Q: What does LAK on r²SCAN geometries give for a Ga atom (bonded to 4 O at 1.79 to 1.87 Å) in amorphous phase of InGaZnO4 (270 K/ps quench) (no defects, quench #4) (remark: such values missed their lab check; a learned potential made the glass)?
A: The ⁷¹Ga C_Q is -17.3 MHz.